Simulation summary

[PET-OMat-S (machine-learned potential)] CdSn4Se5 (space group I4/mmm, tetragonal), (001) surface plane, 14.7 Å film: surface energy σ = 0.2 J/m²
[hybrid DFT (HSE06)] PtNi4Cu4 (space group I4/mmm, tetragonal), (100) surface plane, 15.2 Å film: density of states within about 0.2 eV of the Fermi energy = 0.205 states/eV per atom, spin polarisation of the electronic states near the Fermi level = 3.35 %, maximum local spin moment = 1.011 μB
[v2-sregTM] Co3Cu5 (space group R-3m, rhombohedral): density of states within about 0.4 eV of the Fermi energy = 0.583 states/eV per atom, spin polarisation of the electronic states near the Fermi level = -46.92 %, maximum local spin moment = 1.716 μB
[DFT (r2SCAN)] ordered Sn0.5Ge0.5 (space group R-3m, rhombohedral): cell length a = 4.335 Å, c lattice constant = 42.74 Å
[HISS] ordered Nb2In0.5Ga0.5B (space group P-6m2, hexagonal), Ge_Ga center, 1 in 4: density of states within about 0.4 eV of the Fermi energy = 0.254 states/eV per atom
[hybrid DFT (HSE06)] Ta8Au (space group I4/mmm, tetragonal), (110) surface plane, 13.6 Å film (remark: doubtful: it includes the strain energy of another functional's geometry): surface energy σ = 3.1 J/m²
[hybrid DFT (HSE06)] HfTaNiSi2 (space group C2/m, monoclinic), (010) surface plane, 7.6 Å film: work function φ = 4.4 eV
[DFT (r2SCAN)] Sr3GeO5 (space group P-43m), Bi substituting for Ge, 1 in 4: cell length a = 5.371 Å, doped-site bond distance d_avg, averaged over the 4 nearest neighbours = 2.084 Å, lattice volume change on a per-atom basis = 3.888 %
[hybrid DFT (HSE06)] RuCoGaGe (space group F-43m, cubic) (remark: doubtful: it includes the strain energy of another functional's geometry): formation energy from the elements = -0.2 eV/atom
[hybrid DFT (HSE06)] Rh8Pt, film with its surfaces parallel to the (110) planes, about 11 Å thick ({100} on the underlying cubic axes): work function φ = 5.2 eV
[DFT (LDA)] ordered YGa0.2Al0.8 (space group P4/mmm, tetragonal): density of states within about 0.2 eV of the Fermi energy = 0.393 states/eV per atom
[vdW-DF3-opt2] Cs4HgP2 (space group R-3m, rhombohedral), (11-20) surface plane, 15.3 Å film (remark: doubtful: it includes the strain energy of another functional's geometry): surface energy σ = 0.3 J/m²
[hybrid DFT (HSE06)] Hf6TiC7 (space group R-3m, rhombohedral), V_C× center (site 1 of 4), 42-atom cell, from the pure elements (remark: doubtful: it includes the strain energy of another functional's geometry): defect formation enthalpy ΔH_f = 0.5 eV
[SCAN+rVV10] Mg5Zn (space group R32, rhombohedral), Al_Zn center, 1 in 8: density of states within about 0.4 eV of the Fermi energy = 0.325 states/eV per atom
[HISS] 4H-ZnS: computed largest eigenvalue gap in the neighborhood of the Fermi level = 3.994 eV, computed energy separation between the highest filled and lowest empty states = 3.994 eV [measured: band gap = 3.85 eV (4H)]
[hybrid DFT (HSE06)] In3Se2 (space group Fdd2, orthorhombic), Se_In× center (5-fold site), 30-atom cell: density of states within about 0.4 eV of the Fermi energy = 0.198 states/eV per atom
[DFT (PBEsol)] SrMgZnGe2 (space group I-4m2, tetragonal), (100) surface plane, 8.8 Å film: density of states within about 0.2 eV of the Fermi energy = 0.359 states/eV per atom
[SG4] TiCuAl6 (space group P4/mmm), W substituting for Ti, 1 in 4: density of states within about 0.4 eV of the Fermi energy = 0.522 states/eV per atom
[SOGGA] MnCo3Ga2 (space group P-3m1, trigonal): density of states within about 0.4 eV of the Fermi energy = 0.685 states/eV per atom, spin polarisation of the electronic states near the Fermi level = 33.88 %, maximum local spin moment = 2.887 μB
[MACE-MPA-0 (machine-learned potential)] FeAl (space group Pm-3m), Os substituting for Fe, 1 in 16: substitution energy E_sub = 0.0 eV
[hybrid DFT (HSE06)] Ga2BN2P (space group Imm2): computed minimum direct band gap = 2.340 eV
[DFT (PBEsol)] Ag2MnGeS4 (space group I-4), neutral Cu interstitial, 32-atom cell, from the pure elements: defect formation enthalpy ΔH_f = 1.1 eV
[MACE-MPA-0 (machine-learned potential)] HT-TiPtGe, (001) surface plane, 7.5 Å film: surface energy σ = 1.8 J/m²
[DFT (r2SCAN)] ordered Ta0.5Nb0.5Ru (space group P4/mmm, tetragonal): cell length a = 3.050 Å, c lattice constant = 3.391 Å, mass per unit volume = 12.53 g/cm³, ⟨d_NN⟩ = 2.744 Å, average bond length from Ta to its 14 closest atoms = 2.924 Å, average bond length from Nb to its 14 closest atoms = 2.924 Å